Sn3Ge5Te8 in Cm / rev-vdW-DF2 (remark: doubtful: the cell and its end members may not have kept one structure) / energy of mixing ΔE_mix (reference states: SnTe and GeTe, both in space group Pnma) 28.93 meV/atom